First-principles data

r2SCAN run on In2Ti2O7 [C2/m, No. 12] finished: mean distance from In to its 6 nearest neighbours = 2.181 Å
HSE06+D3 run on YInBr6 [C2, No. 5] finished: mean distance from In to its 6 nearest neighbours = 2.694 Å, mean distance from Y to its 6 nearest neighbours = 2.797 Å
r²SCAN+D3(BJ) run on In6S2Se2Te5 [C2/m, No. 12] finished: mean distance from In to its 6 nearest neighbours = 2.903 Å